Calculated properties

Rh5Al (110) surface (P4/mmm), 7.7-Å-thick slab by r2SCAN meta-GGA => calculated band gap 0.0 eV
CoNi2Al2, slab model of the (10-11) surface, ~9 Å thick, indexed on the ordered crystal's axes, outermost Al replaced by Si by HSE12s => calculated band gap 0.0 eV
MgY2GeO6 (11-20) surface (R-3), 8.1-Å-thick slab by r2SCAN meta-GGA => calculated band gap 4.0 eV
ZrTiN (010) surface (Pmmn), 10.3-Å-thick slab by HSE06 hybrid DFT => calculated band gap 0.0 eV
MgCd4S5 (R3m), (11-20) surface, 8.2 Å film by HSE06 hybrid DFT => calculated band gap 2.9 eV
Rb2HgGeSe4 (I-42m) by HSE06 hybrid DFT => calculated band gap 2.5 eV
GeBiTe3 (P-31m) by r2SCAN meta-GGA => calculated band gap 0.5 eV
Y3RhNi (P21/m), (010) surface, 7.9 Å film by HSE06 hybrid DFT => calculated band gap 0.0 eV
HfPd2Au6 (001) surface (C2/m), 12.3-Å-thick slab by GGA-PBEsol => calculated band gap 0.0 eV
MgNi2In, (10-10) film, about 11 Å thick (on the ordered crystal's own axes), with Al for the outermost In by HSE06 hybrid DFT => calculated band gap 0.0 eV
Rb2K2BeAs2 (11-20) surface (R-3m), 5.7-Å-thick slab by GGA-PBEsol => calculated band gap 0.5 eV
Cs2CuAuCl6 (I4/mmm), (100) surface, 3.6 Å film by HSE06 hybrid DFT => calculated band gap 1.9 eV
Cu2O (Cmcm) by HSE06 hybrid DFT => calculated band gap 2.0 eV; vs observed: Cu2O (phase not stated): band gap = 2.16 eV (77 K, series limit of exciton peaks n = 2 to 5, optical absorption)
TiVPtSe6 (Cm) by HSE06+D3(BJ) (remark: doubtful: the run may have ended in a false, metastable or unconverged electronic or spin state) => calculated band gap 0.0 eV
V8Pt, slab model of the (101) surface, roughly 11 Å in thickness, a {310} face of the cubic parent, outermost vanadium substituted with tantalum by HSE06 hybrid DFT => calculated band gap 0.0 eV
IrPt6Ag (P4/mmm) by HSE06 hybrid DFT => calculated band gap 0.0 eV
Cs2IrOCl5 (001) surface (Cmcm), 4.3-Å-thick slab by HISS => calculated band gap 3.4 eV
Ga3AlBAs5 (Imm2) by OFR2 => calculated band gap 0.6 eV
CuCoS2 (11-20) surface (R-3m), 8.3-Å-thick slab by HISS => calculated band gap 1.7 eV
ordered InAs0.4P0.4Sb0.2 (P1) by r2SCAN meta-GGA => calculated band gap 0.4 eV
cobalt monoboride (110) surface (I4_1/amd), 4.1-Å-thick slab by HSE06 hybrid DFT => calculated band gap 0.0 eV; vs observed: bulk CoB (Pnma): band gap = 0 eV (a metal, no gap)
LaYO4 (010) surface (Cm), 4.0-Å-thick slab by HISS => calculated band gap 5.3 eV
WRh2 (001) surface (I4_1/amd), 17.2-Å-thick slab by HSE06 hybrid DFT => calculated band gap 0.0 eV
ordered MgSe0.5Te0.5 (11-20) surface (R-3m), 10.0-Å-thick slab by sX-LDA => calculated band gap 0.7 eV